Simulation summary

hybrid DFT (HSE06) gives cubic CrRu$_2$Zn (space group Fm$\bar{3}$m) (at 10 GPa) a lowest optical phonon at the zone centre (negative if imaginary) of 115.3 cm⁻¹.
DFT (r2SCAN) predicts that monoclinic InNbO$_4$ (space group P2/c) (+1.5% [100]/[010] shear strain) has a lowest optical phonon at the zone centre (negative if imaginary) of 118.6 cm⁻¹.
DFT (r2SCAN) predicts that orthorhombic Fe$_3$Ga (space group Immm) (+2% uniaxial deformation along [010]) has a lowest optical phonon at the zone centre (negative if imaginary) of 124.3 cm⁻¹.
hybrid DFT (HSE06) predicts that tetragonal Y$_2$IrCuC (space group P4/mmm) has a lowest optical phonon at the zone centre (negative if imaginary) of 33.18 cm⁻¹.